According to r²SCAN, Mg₆Pd₅In [Immm, #71] has an E_form of -0.62 eV/atom.
At the r²SCAN+rVV10 level, Sr4P2O [Cmce] shows an elastic tensor component C44 of 34.7 GPa, an elastic tensor component C55 of 50.8 GPa and an elastic tensor component C66 of 32.4 GPa.
According to r²SCAN, CaFeCoGe₂ [I4̄m2, #119] has a site-averaged Fe spin moment (incl. induced contributions) of 2.41 Bohr magnetons and a site-averaged Co spin moment (incl. induced contributions) of 1.05 Bohr magnetons.
At the r²SCAN level, Sb-121 Moessbauer spectrometry of Pt₆InSb [P4/mmm, #123] shows a Sb Mössbauer shift δ (w.r.t. InSb) of 0.65 mm/s, a Sb Mössbauer quadrupole coupling constant e²qQ of -0.02 mm/s, a principal EFG component Vzz at the Sb site of 0.055 ×10²¹ V/m² and a η of the EFG at Sb of 0.00.